Calculated properties

According to MACE-MPA-0 (machine-learned potential), ScZrZn₂ intermetallic (Fm-3m, no. 225) has a longitudinal speed of sound in a polycrystal of 4.779 km/s, a transverse speed of sound in a polycrystal of 2.738 km/s and an elastic Debye temperature of 342.7 K.
At the MACE-MPA-0 (machine-learned potential) level, Ni₃PdZn₈ intermetallic (Pm-3m, no. 221) shows a longitudinal speed of sound in a polycrystal of 3.784 km/s, a transverse speed of sound in a polycrystal of 1.349 km/s and an elastic Debye temperature of 180.8 K.
At the DFT-PBEsol level, Sr₃Ba₃S₂Se₄ (Cm, no. 8) shows a longitudinal speed of sound in a polycrystal of 4.129 km/s, a transverse speed of sound in a polycrystal of 2.380 km/s and an elastic Debye temperature of 249.6 K.
At the PET-OMat-S (machine-learned potential) level, potassium bismuth telluride (K₃BiTe₄) (I-43m, no. 217) shows a longitudinal speed of sound in a polycrystal of 1.993 km/s, a transverse speed of sound in a polycrystal of 1.012 km/s and an elastic Debye temperature of 99.26 K.